{"formula": "Cd2SiO4", "sg": "I4/mmm", "xc": "HSE06@PBE", "calculated Eg [eV]": 1.97}
{"formula": "monoclinic HfSi5Ge5C", "sg": "Cm", "xc": "revPBE", "remark": "doubtful: the gap is so narrow that the bands may be crossed or inverted", "calculated Eg [eV]": 0.14}